First-principles data

[r2SCAN meta-GGA] excess Cu atom in non-crystalline W₆₄B₂₀N₁₆, relaxation started from the biggest holes in the network, averaged over sites (remark: this method missed its lab check; a learned potential made the glass; single hops understate the barrier to diffusion): lowest barrier for a single hop = 1.68 eV, transition-state solution energy for the easiest hop, relative to bulk copper = 2.57 eV
[PBEsol on r²SCAN geometries] V2N (P-31m), dissolved Co, rich limits set by the pure elements or spontaneous vacancies, ignoring other compounds (remark: the same calculation in r2SCAN missed its lab check; this route is in doubt): equilibrium activation energy for diffusion by the V vacancy mechanism, relative to its most stable site (V-rich limit) = 5.26 eV, equilibrium Ea for V-vacancy-assisted diffusion from the ground-state site, N-rich = 3.58 eV